Computed values

DFT-PBEsol run on Ag₂ScInBr₆ (R3) (remark: doubtful) finished: mean electron mass = 1.10 m_e
SCAN run on gamma′-TaCo₃, (001)-plane biaxial strain: +1.5%, cell clamped out of plane finished: density of states within about 0.2 eV of the Fermi level = 0.662 states/eV per atom, mean Fermi velocity = 2.998 10⁵ m/s, energy relative to the unstrained cell = 10.04 meV/atom, mean in-plane stress, positive in tension = 8.825 GPa